{"formula": "m-hafnium oxide", "case": "Sc–Zr complex (Sc(Hf)–Zr(Hf)), charge +1, spin 1, about C1 symmetry, nucleus: O with 1 Zr at 2.04 Å, 1 Hf at 2.07 Å and 1 Sc at 2.16 Å, 2.56 Å from the atom with the most spin", "xc": "DFT-HSE06", "¹⁷O isotropic hyperfine coupling constant [MHz]": -6.64, "electron–nuclear dipolar coupling constant T for ¹⁷O (A∥ = A_iso + 2T) [MHz]": -6.89, "quadrupolar coupling constant χ of oxygen-17 [MHz]": -1.47, "EFG asymmetry parameter η": 0.68, "Voronoi spin population of the atom [electrons]": 0.081, "s-projected spin magnetization within the atom's PAW sphere [electrons]": 0.002}
{"formula": "alpha-alumina", "case": "F–N complex (F(O)–N(O)), charge -1, spin 1/2, about C1 symmetry, nucleus: O with 4 Al at 1.84 to 2.09 Å, 2.09 Å from the atom with the most spin", "xc": "r2SCAN on HSE06 geometries", "remark": "this charge is never the stable one; in a test radical the isotropic part was over 25% off the all-electron value", "¹⁷O isotropic hyperfine coupling constant [MHz]": -61.8, "electron–nuclear dipolar coupling constant T for ¹⁷O (A∥ = A_iso + 2T) [MHz]": -3.78}
{"formula": "monoclinic zirconia", "sg": "P21/c, no. 14", "case": "substitutional W on the Zr site, charge 0, spin 1, about C1 symmetry, nucleus: O with 1 W at 2.02 Å and 2 Zr at 2.07 to 2.18 Å, 2.02 Å from the atom with the most spin", "xc": "DFT-HSE06", "¹⁷O isotropic hyperfine coupling constant [MHz]": -0.37, "electron–nuclear dipolar coupling constant T for ¹⁷O (A∥ = A_iso + 2T) [MHz]": -2.15, "quadrupolar coupling constant χ of oxygen-17 [MHz]": -2.22, "EFG asymmetry parameter η": 0.71, "Voronoi spin population of the atom [electrons]": 0.054, "p-orbital spin population in the atom's PAW sphere [electrons]": 0.011}
{"formula": "monoclinic gallium oxide", "case": "Ca–Cl complex (Ca(Ga)–Cl(O)), charge +2, spin 1, on the Ga site with 4 O at a mean 1.84 Å and the O site with 3 Ga at a mean 1.91 Å, about C1 symmetry, nucleus: O with 3 Ga at 1.89 to 2.04 Å, 5.38 Å from the atom with the most spin", "xc": "DFT-HSE06", "¹⁷O isotropic hyperfine coupling constant [MHz]": -26.9, "electron–nuclear dipolar coupling constant T for ¹⁷O (A∥ = A_iso + 2T) [MHz]": -44.4, "quadrupolar coupling constant χ of oxygen-17 [MHz]": -6.20, "EFG asymmetry parameter η": 0.54, "Voronoi spin population of the atom [electrons]": 0.550, "s-projected spin magnetization within the atom's PAW sphere [electrons]": 0.011}
{"formula": "ordered Hf0.5Zr0.5O2", "sg": "Pc, no. 7", "case": "C–Y complex (C(O)–Y(Hf)), polar orthorhombic phase, Hf and Zr in alternate (001) planes, charge 0, spin 1/2, on the O site with 2 Hf and 2 Zr at a mean 2.19 Å, about C1 symmetry, nucleus: O with 2 Zr at 1.99 to 2.15 Å and 1 Y at 2.25 Å, 2.62 Å from the atom with the most spin", "xc": "PBEsol on HSE06 geometries", "remark": "this charge is never the stable one", "¹⁷O isotropic hyperfine coupling constant [MHz]": -14.0, "electron–nuclear dipolar coupling constant T for ¹⁷O (A∥ = A_iso + 2T) [MHz]": -5.58, "Voronoi spin population of the atom [electrons]": 0.040}